First-principles data

Crystal & Space group & Theory & ΔH$_{f}$ [eV/atom] \\
\hline
Co4IrPt4 & Cmmm & r2SCAN meta-GGA & -0.09 \\
KInGe$_{4}$Se$_{6}$S$_{4}$ & No. 20 & r2SCAN+rVV10 & -0.53 \\